{"formula": "O diffusion along the coincidence interface of Ru(0001) with O-terminated α-quartz SiO2(0001)", "case": "13:4 lattice match, 13.9° rotation, strains of -0.9% and -0.9% in SiO2", "xc": "r2SCAN meta-GGA", "remark": "this method missed its lab check; an idealized interface; some host atoms leave their sites in the lowest form", "segregation energy relative to the most stable site in bulk Ru (negative = favourable) [eV]": -3.42}
{"formula": "Cu diffusion along the coincidence interface of Ru(0001) with N-terminated wurtzite AlN(000-1)", "case": "matched at 4:3 surface cells, rotated by 30°, AlN strained by 0.5% and 0.5%", "xc": "r2SCAN meta-GGA", "remark": "this method missed its lab check; an idealized interface", "segregation energy relative to the most stable site in bulk Ru (negative = favourable) [eV]": -0.64}